Within DFT-r2SCAN, Fe3Co2Ni (space group P4/mmm) (at a (001) biaxial strain of -3%) is found to have an average DOS within approximately ±0.4 eV of the Fermi level of 0.718 states/eV per atom, a spin polarization near EF of -63.01 % and a maximum local spin moment of 3.050 Bohr magnetons.
Within r²SCAN+rVV10, SrPd2As2 (space group I4/mmm) is found to have an average DOS within approximately ±0.4 eV of the Fermi level of 0.416 states/eV per atom.
NbW2MoS8 (space group P-6m2) was studied in optB86b-vdW (remark: doubtful), where its average DOS within approximately ±0.4 eV of the Fermi level equals 0.189 states/eV per atom.
Within DFT-PBEsol, ThB6 (space group Pm-3m) (remark: doubtful: the k-mesh, or the interpolation on it, may be too coarse) is found to have an average DOS within approximately ±0.4 eV of the Fermi level of 0.247 states/eV per atom.
An isolated sheet of CrNbSe3S was studied in DFT-PBEsol, where its average DOS within approximately ±0.4 eV of the Fermi level equals 0.431 states/eV per atom, its spin polarization near EF equals 8.29 % and its maximum local spin moment equals 2.205 Bohr magnetons.
Within PW91, B2 MgAu is found to have an average DOS within approximately ±0.4 eV of the Fermi level of 0.286 states/eV per atom.
Al substituting for Si in TaGeSi (space group P3212) (11.1% Al) was studied in DFT-PBE, where its average DOS within approximately ±0.4 eV of the Fermi level equals 0.304 states/eV per atom.
Neutral V_Mo in cubic Laves phase HfMo2 (supercell size: 24 atoms) was studied in DFT-r2SCAN, where its average DOS within approximately ±0.4 eV of the Fermi level equals 0.718 states/eV per atom.
Within DFT-PBEsol, Zr2TiN3 (space group P-3m1) is found to have an average DOS within approximately ±0.4 eV of the Fermi level of 0.346 states/eV per atom.
Within DFT (LDA), Ga4NAs3 (space group Cm) is found to have an average DOS within approximately ±0.4 eV of the Fermi level of 0.074 states/eV per atom.
Ga substituting for In in In (space group I4/mmm) (6.25% Ga) was studied in DFT-PBE, where its average DOS within approximately ±0.4 eV of the Fermi level equals 0.442 states/eV per atom.
Si4C3Ge (space group P-43m) was studied in DFT-r2SCAN (remark: doubtful), where its average DOS within approximately ±0.4 eV of the Fermi level equals 0.090 states/eV per atom.
Within rev-vdW-DF2, TiNb2MoSi8 (space group C222) is found to have an average DOS within approximately ±0.4 eV of the Fermi level of 0.365 states/eV per atom.
Neutral V_Ga in GaBSb2 (space group R3m) (supercell size: 28 atoms) was studied in DFT-PBEsol, where its average DOS within approximately ±0.4 eV of the Fermi level equals 0.189 states/eV per atom.
Sc_Ta in TaRu (space group R-3m) (1 out of 16) was studied in DFT-r2SCAN, where its average DOS within approximately ±0.4 eV of the Fermi level equals 0.870 states/eV per atom.
Within DFT-PBEsol, neutral V_Cr in Mo3CrN4 (space group P-3m1) (supercell size: 32 atoms) is found to have an average DOS within approximately ±0.4 eV of the Fermi level of 0.432 states/eV per atom, a spin polarization near EF of -1.88 %, a total magnetic moment per cell of 2.861 Bohr magnetons and a maximum local spin moment of 0.792 Bohr magnetons.